{"formula": "ordered Sr0.5Ca0.5Si2 (100)", "sg": "I-4m2", "case": "10.8 Å slab", "xc": "r2SCAN+SOC", "remark": "doubtful", "density of states within about 0.2 eV of the Fermi level [states/eV per atom]": 0.359}